Simulation summary

amorphous InGaZnO_x (In/Ga/Zn molar ratio 2/1/3), O atom (bonded to 2 In and 1 Zn at 1.95 to 2.12 Å), pristine structure from quench run 3 by HSE06 on r2SCAN geometries (remark: such values missed their lab check; a learned potential made the glass) -> ¹⁷O quadrupole coupling C_Q (eQV_zz/h) 5.08 MHz
Ni diffusion in bulk hcp Ru by r²SCAN (remark: this method missed its lab check) -> activation energy for diffusion (including any defect formation energy) 4.82 eV
gaseous Ni(CO)2(PH3), name: dicarbonyl(phosphine)nickel by binary-encounter-Bethe (BEB) theory on Hartree-Fock orbitals with an ωB97M-V threshold (remark: not checked against measurements; its ionization threshold is unsure) -> total electron-impact ionization cross section at 8 eV 0.0275 Å², total electron-impact ionization cross section at 10 eV 0.257 Å², total electron-impact ionization cross section at 12 eV 0.623 Å², total electron-impact ionization cross section at 15 eV 1.32 Å²
β-Ga2O3 in C2/m, N on O's site next to Sn on Ga's site, charge +1, spin 1/2, on the Ga site with 6 O at a mean 2.00 Å and the O site with 3 Ga at a mean 1.87 Å, about Cs symmetry, nucleus: Ga with 4 O at 1.82 to 1.89 Å, 3.46 Å from the atom with the most spin, mean of 2 alike by DD-PBE0 on HSE06 geometries (remark: the isotropic part lacks core polarization) -> gallium-69 contact hyperfine constant -7.20 MHz, ⁶⁹Ga anisotropic hyperfine parameter b (A∥ = a + 2b) 0.35 MHz
Ti substituting for Si at the coincidence interface of tetragonal MoSi2(110) with Ti-terminated TiN(111), one solute per 0.71 nm² of interface, lattice-matched at 4:9 surface cells with a 0.1° twist, mismatch strain of 0.9% and 0.6% taken up by TiN by GGA-PBEsol (remark: not checked against measurements; an idealized interface, with no sites tried inside the TiN) -> solute binding energy at the most stable site relative to a substitutional site in bulk MoSi2, negative if bound -0.67 eV
bare tetragonal SrTiO3(001), TiO2-ended, ordered monolayer of C6H6O (R-OH → RO* + H*, R = phenyl, H* on a surface anion), 4.95 × 10¹⁴ molecules/cm², 3 per cell by r2SCAN+rVV10 on rev-vdW-DF2 geometries (remark: not checked against measurements) -> reaction energy per molecule relative to the uncoated surface and gas-phase molecules (negative = favorable) -1.82 eV
a-Ga-Zn-O (cation ratio Ga:Zn = 5:1), Ga atom (bonded to 4 O; to 5 O without the defect; 3.67 Å from the defect) at an O vacancy (charge +2; the missing O was bonded to 3 Ga and 1 Zn; nearest metals Zn at 2.3 Å, Ga at 2.4 Å, Ga at 2.5 Å, Ga at 2.6 Å and Ga at 3.2 Å) by HSE06 on r2SCAN geometries (remark: such values missed their lab check; a learned potential made the glass; includes a lasting rearrangement of the glass) -> quadrupole interaction constant C_Q of the ⁷¹Ga nucleus -16.6 MHz
Si atom adsorbed on the Si-terminated (101) surface of MoSi2 (space group C11b), most stable bulk-truncated termination by RPBE (remark: not checked against measurements; this ideal face wouldn't be stable in equilibrium; may not be converged with the cell's size) -> E_f,eff (300 °C, stoichiometric bulk reference) -0.50 eV
a shorted capacitor of polar (Pca21) Hf0.5Zr0.5O2 (001) between Al(110) electrodes, 8 cation planes thick, ordered alloy, fcc Al strained to fit the film, abrupt single-domain model, polarization counted from cubic fluorite by r2SCAN+rVV10 (remark: not checked against measurements; the electrode is strained by up to 6.9%; an electrode reconstructed) -> out-of-plane internal field E_int in the film (positive if parallel to the polarization) 2.3 MV/cm
β-Si3N4(0001) bearing 6.0 NH2/nm² and 6.0 NH/nm², then modified with 1.3 added HF/nm², recoil ejection of H from the surface, kick along the outward normal to the H atom and not to its ligands, which has 1 H-F bond to the surface or its ligands and lies 1.54 Å below the highest atom, 1.50 nm² cell at 0 K by r²SCAN (remark: on a coarse k-mesh that may miss the band edges) -> calculated band gap Eg of the slab prior to recoil 4.20 eV
4H-SiC in P63mc, No. 186, point defect Mo_{Si}, 4H polytype, charge 0, spin 1, on the quasi-cubic site of Si, about C3v symmetry, nucleus: C with 4 Si at 1.87 to 1.90 Å, 4.76 Å from the atom with the most spin, mean of 6 alike by r2SCAN on HSE06 geometries -> Voronoi atomic spin population ρ 0.002 electrons
HfZrO4 in P21, S on O's site, an ordered alloy, on the 2a site with 2 Zr + 1 Hf + 1 O neighbours at a mean 2.21 Å by r2SCAN with HSE06 band edges (remark: an unsure finite-size correction; the host's gap may be too narrow) -> (6+/2+) CTL above the VBM 1.42 eV, (6+/2+) CTL below the CBM 4.29 eV
baddeleyite (ZrO2), Cl_{O}–Sc_{Zr} center, charge +1, spin 1/2, on the O site with 3 Zr at a mean 2.09 Å, about C1 symmetry, nucleus: O with 2 Zr at 2.18 to 2.26 Å, 1 Sc at 2.30 Å and 1 Cl at 2.40 Å, with the most spin by r2SCAN on HSE06 geometries (remark: this charge is never the stable one) -> CQ(¹⁷O) -12.4 MHz, Voronoi atomic spin population ρ 0.736 electrons
bixbyite In2O3 in Ia-3, No. 206, Zn_{In}–Zr_{In} center, charge 0, on the In site with 6 O at 2.18 Å and the In site with 6 O at 2.13 to 2.23 Å, atom: O with 2 In at 2.13 to 2.19 Å, 1 Zr at 2.14 Å and 1 Zn at 2.24 Å, 2.1 Å from the defect by PBEsol ΔSCF on r2SCAN geometries (remark: such values missed their lab check) -> O 1s core-level shift relative to the perfect crystal -0.14 eV
gaseous MeN=CH2, name: N-methylmethanimine by binary-encounter-Bethe (BEB) theory on G0W0 levels//ωB97X-D3(BJ) (remark: not checked against measurements) -> peak position of the electron-impact ionization cross section 77 eV
oxygen vacancy near the a-HfO2/a-In3GaZn2O8 interface, 2.0 Å into the amorphous In3GaZn2O8 from interface 2, total charge 0, reaction: the O vacancy + H2 → 2 H on its cations by r²SCAN (remark: one path at one site in one model; only one step of a longer route, starting from an intermediate; not checked against measurements) -> energy of the reaction-path starting point relative to the neutral site and H2 at infinite separation 0.79 eV, transition-state energy relative to the isolated neutral site and gas-phase H2 1.40 eV
HF-treated α-cristobalite SiO2(101), 4.9 single silanols and 2.5 added HF per nm², one impact of a neutral 25 eV Ar atom, normal incidence, aimed 0.1 Å from the highest Si atom, on a line passing 0.65 Å from an F 0.4 Å above the top and 0.10 Å from an Si 1.1 Å below the top, slab at 0 K by r2SCAN molecular dynamics (remark: the total energy wasn't well conserved; one trajectory, not a mean) -> final kinetic energy of the remaining atoms after 573 fs 3.21 eV, ΔE_pot at end of run (573 fs) 4.41 eV, time-integrated power lost through damping to the surrounding solid at the end of the 573 fs trajectory 16.62 eV
antipolar orthorhombic ZrO2 (Pbca) with 6.25% of the cations replaced by Ta and 3.12% of the anions by N, zero stress, one Zr30Ta2O62N2 special quasirandom structure (SQS) by r2SCAN+rVV10 -> effective coordination number of Ta 6.8, d_mean(Ta), bond length 2.067 Å, effective coordination number of Zr 6.8, d_mean(Zr), bond length 2.151 Å, effective coordination number of N 3.8, d_mean(N), bond length 2.115 Å
zircon-type ZrSiO4, F_{O}–La_{Zr} center, charge 0, atom: F with 1 Si at 1.65 Å, 1 La at 2.41 Å and 1 Zr at 2.46 Å, part of the defect by HSE06 ΔSCF on r2SCAN geometries (remark: such values missed their lab check, which had only other elements) -> F 1s core-level shift with respect to F_O in the +1 charge state -0.33 eV
clean anatase-TiO2(101) slab, F atom (bonded to B; one of 2 alike) of intact adsorbed BF3, adsorption density 0.86 nm⁻² by r2SCAN ΔSCF on r2SCAN+rVV10 geometries (remark: not checked against measurements) -> F 1s core-level shift (CLS) from the line of F bound to B in gas-phase BF3 -3.87 eV, initial-state term of ΔEB(F 1s) relative to F attached to B in BF3 gas -2.13 eV, F 1s BE shift due to final-state effects, referenced to F bound to B in BF3 vapor -1.74 eV
interfacial In at coincident Cu(001)/TiN(001), one solute per 0.83 nm² of interface, lattice-matched at 13:9 surface cells with a 33.7° twist, mismatch strain of 1.5% and 1.5% taken up by TiN by GGA-PBEsol (remark: not checked against measurements; an idealized interface, with no sites tried inside the TiN) -> energy change on moving the solute from a substitutional site in bulk Cu to the most stable segregation site -0.85 eV
otherwise clean Si(001)-2×1, with one Ge atom in the nearest like top site that isn't bonded to the site, reaction SiH2Cl* → SiHCl* + H* (decomposition of an adsorbed fragment; the group's H moves to a surface Si atom that is three or more bonds from its site, and its Si atom bonds to a surface Ge atom that is two bonds from its site) at the two atoms of one dimer (Si-SiH2Cl and Si-Cl), 2.36 nm² cell by RPBE//r2SCAN+rVV10 (remark: not checked against measurements; a bare dimer is flat rather than buckled in some state; the reference surface relaxed to a lower form) -> E_rxn 0.06 eV, reaction energy to the product at the most stable site found -0.84 eV
amorphous InGaZnO_x (In/Ga/Zn molar ratio 2/1/1), In atom (bonded to 6 O; 2.77 Å from the defect) at interstitial H (charge -1; as H on metal; nearest metals In at 1.8 Å, In at 2.1 Å, In at 2.8 Å, Ga at 3.1 Å and In at 3.2 Å) by r²SCAN (remark: such values missed their lab check, which had only other elements; a learned potential made the glass; usually not the lowest form at this charge) -> ¹¹⁵In quadrupolar coupling constant C_Q 274 MHz, η (EFG) 0.43
the gas-phase protolysis TiF4 + CH3SH → Ti(CH3S)F3 + HF by ωB97M-V//ωB97X-D3(BJ) (remark: this method missed its lab check on activation energies; the saddle lies below the separated products) -> ΔH‡ (298 K, singlet path, vs. separated reactants) 76.0 kJ mol⁻¹
amorphous InGaZnO_x (In/Ga/Zn molar ratio 1/3/2), Ga atom (bonded to 5 O; to 4 O without the defect; 3.44 Å from the defect) at an O vacancy holding one H (charge +1; as H on metal; the missing O was bonded to 3 Ga; nearest metals Ga at 1.8 Å, Ga at 1.8 Å, Ga at 3.3 Å, Ga at 3.4 Å and Ga at 3.4 Å) by r²SCAN (remark: such values missed their lab check; a learned potential made the glass) -> quadrupole interaction constant C_Q of the ⁷¹Ga nucleus -22.8 MHz, η (EFG) 0.34
interstitial O defect in the near-interface region of an amorphous Al2O3/bixbyite In2O3(001) stack, 0.0 Å into the amorphous Al2O3 from interface 2, bonded to 2 Al + 1 O at charge +2, bonded to 4 In at charge -2, Fermi level at the VBM of bixbyite In2O3, against O2 molecules by HSE (remark: one site in one model; not converged with the cell's size; not checked against measurements) -> defect formation energy E_f for q = +2 -1.38 eV
the reaction Cu(CF2C(O)CHC(CF3)O)(hfac)* → Cu(hfac)* + CF2C(O)CHC(CF3)O* on Al/Cu-terminated η2-CuAl(001) (axes b < c < a), hfac: hexafluoroacetylacetonate by optB88-vdW//rev-vdW-DF2 (remark: the same calculation in rev-vdW-DF2 missed its lab check; the barrier may be too low, as DFT didn't follow the whole path) -> reaction barrier measured from the adsorbed reactant 0.15 eV
amorphous InGaZnO_x (In/Ga/Zn molar ratio 1/4/1), Ga atom (bonded to 5 O; 3.85 Å from the defect) at an O vacancy holding one H (charge +1; as H on metal; the missing O was bonded to 1 In, 1 Ga and 2 Zn; nearest metals Zn at 1.9 Å, Zn at 1.9 Å, In at 2.2 Å, Ga at 2.5 Å and Ga at 3.6 Å) by r²SCAN (remark: such values missed their lab check; a learned potential made the glass; the sign means little, as η is near 1) -> quadrupole interaction constant C_Q of the ⁷¹Ga nucleus -8.6 MHz, η (EFG) 0.94
amorphous In-Ga-Zn oxide (In:Ga:Zn = 1:1:4), O atom (of a hydroxyl; neighbours Zn at 2.03 Å (which has 5 O), Zn at 2.06 Å (4 O), In at 2.33 Å (6 O); H at 0.997 Å; 1.0 Å from the defect) at interstitial H (charge +1; as a hydroxyl; nearest metals Zn at 2.4 Å, In at 2.5 Å, Zn at 2.5 Å, In at 2.6 Å and Zn at 2.7 Å) by r²SCAN (remark: not checked against measurements; a learned potential made the glass; includes a lasting rearrangement of the glass; without the cell's charged background, about 0.2 eV higher per unit of positive charge; with the core hole its sign may differ) -> O 1s XPS binding energy shift (initial-state approximation) referenced to the mean of all O sites in the defect-free film 0.12 eV, O 1s binding energy shift in the initial-state approximation, relative to the same atom without the defect 0.78 eV
V_O near the Si4O5N2/Si(001) interface, 4.7 Å into the amorphous Si4O5N2 from interface 1, total charge 0, reaction: among the atoms of Si-Si + HF, a step that breaks F-H and forms Si-H and Si-F by RPBE (remark: one path at one site in one model; may include a change elsewhere in the stack; the products have a lower arrangement; not checked against measurements) -> EFS − E(site⁰) − E(HF, gas) -2.71 eV
Si(100)-(2×1) surface made up of H–Si–Si–NH2 dimers with all NH2 groups on one side of the row, band of the Si-H stretch of SiH bonded to three Si (one mode per cell) at the reacting site after the step N-H* + Hf(NEtMe)4 → N-Hf(NEtMe)3* + HNEtMe, supercell cross-section 1.2 nm² by rev-vdW-DF2 (remark: not checked against measurements; the product may have lower forms) -> infrared intensity I⊥ (per cell, field perpendicular to the surface plane) 7.1 km/mol
the gas-phase ion-pair formation e⁻ + SnH2(NMe2)2 → SnH2(NMe2)⁻ + NMe2⁺ (rearranged) + e⁻ by CCSD(T)//ωB97X-D3(BJ) (remark: not checked against measurements) -> thermodynamic threshold (T = 0 K) 6.40 eV